According to DFT (PBE), VRh (space group P4/mmm) has a ΔE_f of -0.37 eV atom⁻¹.
At the r2SCAN meta-GGA level, NTcTi3 (space group Pm-3m) shows a ΔE_f of -0.88 eV atom⁻¹.
According to r²SCAN+rVV10, Rb2ZnI4 (space group P21/m) has a ΔE_f of -1.30 eV atom⁻¹.
According to r²SCAN+U, Mn2O4Y (space group P2/m) has a ΔE_f of -2.71 eV atom⁻¹.
According to r2SCAN meta-GGA, BeNiZr (space group Pnma) has a ΔE_f of -0.39 eV atom⁻¹.
At the r2SCAN meta-GGA level, BaCuKMn2S4 (space group Cmme) shows a ΔE_f of -1.32 eV atom⁻¹.
At the DFT (PBE) level, CoGa2Y (space group Cmcm) shows a ΔE_f of -0.54 eV atom⁻¹.
According to r²SCAN+U, Cl6Cr2Rb (space group I-4) has a ΔE_f of -1.50 eV atom⁻¹.
At the r2SCAN meta-GGA level, Co3FeMn6 (space group P4/nmm) shows a ΔE_f of -0.15 eV atom⁻¹.
According to r²SCAN+rVV10, Mg5O9Te2 (space group P1) has a ΔE_f of -2.24 eV atom⁻¹.
At the HSEsol level, BaBeSi2Te6 (space group P1) shows a ΔE_f of -0.46 eV atom⁻¹.
According to r2SCAN meta-GGA, TaNi3Al2 (space group Cmmm) has a ΔE_f of -0.43 eV atom⁻¹.